Calculations on the formation of SiH3(OH) and TiCl(OH)(OSiH3)2 from HCl and Ti(OH)(OSiH3)3 in aqueous solution (solutes in molecular (undissociated) form, 1 M in pure water, implicit solvation only) with r2SCAN-D4/SMD//B3LYP-D4 (remark: checked against only a few measurements) yield a reaction free energy at 25 °C of -20.5 kJ/mol.
With LC-ωPBE-D3(BJ)/SMD//B3LYP-D4, we obtain for the formation of CdBr(OH)(H2O)2 and SeHBr from Br2 and Cd(OH)(SeH)(H2O)2 in aqueous solution (solutes in molecular (undissociated) form, 1 M in pure water, implicit solvation only) (remark: checked against only a few measurements) a reaction free energy at 25 °C of -113.0 kJ/mol.
With DLPNO-CCSD(T)/CBS//B3LYP-D4 plus ωB97M-V/SMD solvation, we obtain for the transformation of Si(OH)3(NHSi(OH)3) into Si(OH)3(NH2) and Si(OH)3(OOH) by reaction with H2O2 under aqueous conditions (solutes in molecular (undissociated) form, 1 M in pure water, implicit solvation only) (remark: checked against only a few measurements) a reaction free energy at 25 °C of -17.5 kJ/mol.
With r2SCAN-D4/SMD//B3LYP-D4, we obtain for H3PO4(aq) + Si(SiH3)(OSiH3)3(aq) → Si(SiH3)(OSiH3)2(OP(O)(OH)2)(aq) + SiH3(OH)(aq) (solutes in molecular (undissociated) form, 1 M in pure water, implicit solvation only) (remark: checked against only a few measurements) a reaction free energy at 25 °C of 15.5 kJ/mol.